Calculated properties

- In-Ga-Zn oxide (amorphous, 1:1:4 metal atomic ratio), O atom (bonded to 1 In, 2 Ga and 1 Zn at 1.87 to 2.25 Å), defect-free, melt-quenched sample 6: LAK on r2SCAN geometries (remark: such values missed their lab check; a learned potential made the glass) quadrupole coupling C_Q of ¹⁷O 1.88 MHz
- clean Rh(111), P atom (bonded to 3 Cl, and to Rh of the surface) of intact adsorbed PCl3, adsorbed at a surface density of 1.01 × 10¹⁴ per cm²: r2SCAN on r2SCAN+rVV10 geometries (remark: at best metastable, as a reacted form is lower) Bader charge of P (ground state) 1.54 e, Bader charge of P (with the core hole, counting its charge) 0.65 e, adsorbate's gain of Bader electrons with the core hole (which overstates the charge transfer) 1.16
- amorphous phase of GeO2, reaction Ge-O + CH3OH → Ge-OCH3 + H-O of one molecule with one Ge-O bond, for one representative 1.76 Å Ge–O bond, attacked Ge coordinated by 4 O, leaving O by 2 Ge, Ge–O–Ge angle 116°: r2SCAN+rVV10 (remark: not checked against measurements; a learned potential made the glass) energy of the molecule beside the bond before it reacts (relative to the free gas and the empty glass) -0.08 eV
- Ag (space group Fm-3m, no. 225), one chlorine atom captured by a single vacancy, equilibrated vacancies, P_HCl = P_H2 = 1 bar, provided no compound phase forms: r2SCAN+rVV10 on rescaled r2SCAN geometries (remark: not checked against measurements) log10 of the solubility in Cl atoms per host atom (100 °C) -15.1, log10 of the solubility in Cl atoms per host atom (400 °C) -10.1, log10 of the solubility in Cl atoms per host atom (800 °C) -7.7
- dissociation of adsorbed SiH3Cl into adsorbed SiH2Cl and adsorbed H on the Si-terminated (111) surface of CoSi2 precovered with 3.4 ethylcyclopentadienyl (EtCp) per nm², periodic surface cell of 1.49 square nanometres: optB88-vdW//rev-vdW-DF2 (remark: the same calculation in rev-vdW-DF2 missed its lab check on clean surfaces' barriers; the layer has a lower arrangement that the search missed; DFT didn't follow the whole path) activation barrier from the adsorbed reactant 1.47 eV, energy of the transition state relative to the gas-phase reactant 1.02 eV
- gaseous As(vinyl)2, name: divinylarsenic: binary-encounter-Bethe (BEB) theory on G0W0 levels//ωB97X-D3(BJ) (remark: not checked against measurements) electron-impact ionization rate coefficient (Maxwellian electrons, kT = 2 eV) 7.7e-16 m³/s, electron-impact ionization rate coefficient (Maxwellian electrons, kT = 3 eV) 4.8e-15 m³/s, electron-impact ionization rate coefficient (Maxwellian electrons, kT = 5 eV) 2.6e-14 m³/s, electron-impact ionization rate coefficient (Maxwellian electrons, kT = 10 eV) 1.2e-13 m³/s
- amorphous In-Ga oxide (In:Ga = 1:2), O atom (bonded to 3 Ga; 3.14 Å from the defect) at an O vacancy holding two H (charge +2; as one H on metal and a hydroxyl; the missing O was bonded to 2 In and 1 Ga; nearest metals Ga at 1.9 Å, In at 2.3 Å, In at 2.4 Å, In at 3.4 Å and Ga at 3.5 Å): r2SCAN (remark: such values missed their lab check; a learned potential made the glass; includes a lasting rearrangement of the glass) quadrupole coupling C_Q of ¹⁷O 5.44 MHz, field-gradient asymmetry η 0.15
- amorphous Ga-Zn-O with Ga:Zn = 1:5, O atom (bonded to 4 Zn at 1.93 to 2.15 Å) (the higher in coupling of 2 such), defect-free, melt-quenched sample 5: LAK on r2SCAN geometries (remark: such values missed their lab check; a learned potential made the glass) quadrupole coupling C_Q of ¹⁷O -2.75 MHz
- the reaction SiH4* → SiH3* + H* on Ni/Si-terminated NiSi(111) precovered with 1.9 Me-amd per nm², 1.54 nm² cell, Me-amd: N,N'-dimethylacetamidinate: RPBE//rev-vdW-DF2 (remark: the layer rearranges into a higher form than its reference, and a lower one may exist; the search may have missed a lower arrangement of the layer) reverse activation barrier from the separately adsorbed products 1.88 eV
- beta-Ga2O3 (space group C2/m, no. 12), complex formed by F incorporated on the O sublattice and Li incorporated on the Ga sublattice, charge 0, spin 1/2, on the Ga site with 4 O at a mean 1.84 Å and the O site with 3 Ga at a mean 1.91 Å, about C1 symmetry, nucleus: O with 2 Ga at 1.89 to 2.02 Å and 1 Li at 1.95 Å, with the most spin: PBEsol on HSE06 geometries isotropic ¹⁷O hyperfine coupling a -29.1 MHz, axial ¹⁷O hyperfine coupling b (A∥ = a + 2b) -90.5 MHz, quadrupole coupling eQVzz/h of ¹⁷O -7.20 MHz, net spin on the atom (in its Voronoi cell) 0.600 electrons
- baddeleyite-type HfO2, complex formed by Lu incorporated on the Hf sublattice and Sn incorporated on the Hf sublattice, most favourable atomic arrangement for each defect charge: r2SCAN (remark: one charge would lose its carrier to a band; not checked against measurements) transition level above valence band (0/-1) 0.00 eV, pressure coefficient of the transition level's height above the valence band (0/-1) 0 meV/GPa, pressure coefficient of the transition level's depth below the conduction band (0/-1) 6 meV/GPa
- phosphorus atom adsorbed on the Si termination of IrSi(011), b<a<c axes, P at 1.3 atoms per nm², energetically preferred site: rev-vdW-DF2 largest displacement of a host atom 0.28 Å, strain energy of the host lattice 0.66 eV
- (111) rs-MgO/rs-BeO SL, 1:1 layering, zero stress, R3, pc axes labelled a ≤ b ≤ c: r2SCAN+rVV10 (remark: not checked against measurements; the rock-salt cell is probably only metastable; functionals disagree on whether it's polar; the structure is a saddle, not a minimum) mean polar displacement of Mg along a 0.024 Å, mean polar displacement of Mg along b 0.024 Å, mean polar displacement of Mg along c 0.024 Å, ionic polarization from formal charges 11.0 μC/cm²
- Ta (space group Im-3m), In on Ta's site at the 1/2⟨111⟩ edge dislocation, Burgers vector 1/2⟨111⟩, line along ⟨112⟩, glide plane (110), one defect per 8.0 Å of line: PBEsol distance from In to its nearest atom (at the core) 2.88 Å, Löwdin charge of In (at the core) -0.76 e, distance of its best site from the core's centre 1.9 Å, excess Voronoi volume of its best site in the clean core 11.5 %
- amorphous In-Ga-O with In:Ga = 3:1, In atom (bonded to 6 O at 2.11 to 2.30 Å), defect-free, melt-quenched sample 8: LAK on r2SCAN geometries (remark: such values missed their lab check, which had only other elements; a learned potential made the glass) quadrupole coupling C_Q of ¹¹⁵In -128 MHz
- A-type La2O3, Fe incorporated on the La sublattice, total magnetic moment 4 μB for q = -1 and 3 μB for q = -2: DD-r2SCAN (remark: it has rearranged away from the named sites; a real capture probably passes through an excited state; one vibration describes it poorly; from an extrapolated curve; such barriers missed their lab check, and real ones can be far lower) classical capture barrier from the configuration-coordinate curves (electron capture at charge -1) 0.13 eV, Marcus capture barrier (electron capture at charge -1) 0.07 eV
- CdTe (space group F-43m), Al on Cd's site at the Cd core of the Frank partial of interstitial type, Burgers vector 1/3⟨111⟩, line along ⟨110⟩, fault plane (111), lowest core structure found, one defect per 18.5 Å of line: HSE06 on r2SCAN geometries (remark: not checked against measurements) most stable charge state (at the core, Fermi level 65% of the way up the gap) 1 e, most stable charge state (in the bulk, Fermi level 65% of the way up the gap) 1 e
- H interstitial (H_i) near the interface, m-ZrO2(001) on a-SiO2, depth 1.5 Å in amorphous SiO2 measured from interface 1, 1 O bonds in the +1 charge state, 1 Si bonds in the -1 charge state, EF at VBM(m-ZrO2), chemical potential from isolated H2: HISS (remark: one site in one model; the H stays a proton, with its electrons on the stack's own atoms; not checked against measurements) formation energy (charge 0) 1.33 eV
- Al3 Nb1 (space group I4/mmm, no. 139), bound N–vacancy pair, with the vacancy on the Nb site,: r2SCAN+rVV10 on rescaled r2SCAN geometries (remark: not checked against measurements) log10 of the vacancies per host atom needed to trap half of the N (100 °C) -19.1, log10 of the vacancies per host atom needed to trap half of the N (400 °C) -10.9, log10 of the vacancies per host atom needed to trap half of the N (800 °C) -7.1
- In-Ga-Zn oxide (amorphous, 2:1:2 metal atomic ratio), O atom (bonded to 3 In and 1 Zn; 3.69 Å from the defect) at interstitial H (charge +1; as a hydroxyl; nearest metals In at 2.6 Å, In at 2.7 Å, Ga at 2.7 Å, In at 2.8 Å and In at 3.0 Å): r2SCAN (remark: such values missed their lab check; a learned potential made the glass) quadrupole coupling C_Q of ¹⁷O -3.45 MHz, field-gradient asymmetry η 0.60
- β-Si3N4(0001) (NH2: 6.0 nm⁻², NH: 6.0 nm⁻²), etch step (*N)2(*NH)SiF + HF(g) + H2O(g) → (*N)2SiF2···*NH2 + H2O(g) (HF adding across the Si-N back bond (to *NH), with H2O as the proton's relay; biaxially strained by -4%), lateral cell size: 1.38 nm²: rev-vdW-DF2//r2SCAN+rVV10 (remark: not checked against measurements; other bonds change too) reaction energy (from the separated reactants to the separated products) 0.30 eV, reaction energy (from the separated reactants to the adsorbed products, before desorption) -0.08 eV, desorption energy of the gaseous product 0.38 eV
- amorphous sp²-bonded BN, reaction B-N + HBr → B-Br + H-N of one molecule with one B-N bond, at one 1.46 Å bond picked as typical, with the attacked B bonded to 3 N, and the leaving N to 3 B at angles of 121° and 129° to the bond: r2SCAN+rVV10 (remark: the glass is a bond-switching model; the molecule splits at another bond first; the attacked bond doesn't fully break) zero-point correction to the reaction energy (from the free gas and the empty glass) 0.18 eV
- wurtzite GaN (space group P63mc), As on N's site next to B on Ga's site, charge +2, C1 symmetry, local vibrational mode: the 5th highest of 8, mainly a stretch of As-B, in a phonon gap: r2SCAN (remark: its lab check passed, but had no case like this) isotope shift of the harmonic wavenumber (¹⁰B in place of ¹¹B at the defect's B) 6.2 cm-1, isotope shift of the harmonic wavenumber (¹⁵N in place of ¹⁴N at an N 1.54 Å from the defect's B) -5.8 cm-1
- Cl loss from TaCl5* to give TaCl4* and Cl* on the Si-terminated (10-12) facet of TaSi2 already carrying 13.8 H adatoms per nm², periodic surface cell of 1.53 square nanometres: RPBE//rev-vdW-DF2 (remark: the surface itself rearranges; it binds differently on the clean surface) energy of the transition state less that on the clean surface, both relative to the gas 1.09 eV